According to DFT (r2SCAN), Sr₂ZnO₃ (Cmc2₁, no. 36) has a cell volume per atom of 17.1 A^3/atom. According to r²SCAN+D4, NOF3 (P63mc) has a cell volume per atom of 14.2 A^3/atom. At the Boltzmann equation in PET-OMAD (on a structure that the potential relaxed and DFT didn't) level, Cu₂AuNbSe₄ (P4̄2m, no. 111) (temperature: 300) shows an isotropic average of the lattice thermal conductivity κ_l at 300 K from MLP-based BTE calculations of 1.68 W m⁻¹ K⁻¹. At the r²SCAN+U level, Ac₂CoFeO₆ (Fm3̄m, no. 225) shows a crystal density of 9.20 g/cm3 and a decomposition energy ΔE_d (compound minus competing phases) of -3 meV/atom. According to DFT (r2SCAN), K2AgP (Cmcm) has an electronic dielectric permittivity ε_el (r2SCAN meta-GGA) of 5.96. According to DFT (r2SCAN), Cs₂LiPS₄ (C2, no. 5) has a calculated energy gap of 3.33 eV. According to DFT (r2SCAN), Ir₅Zn₂GeB₂ (P4/mbm, no. 127) has a calculated energy gap of 0.00 eV. At the r²SCAN+rVV10 level, InSeBr (Pmmn, no. 59) (remark: or more) shows a hole effective mass in the heaviest direction of 50 mₑ.